formula	space group	theory	formation energy [eV/atom]
CaPtCN	No. 129	SCAN	-0.53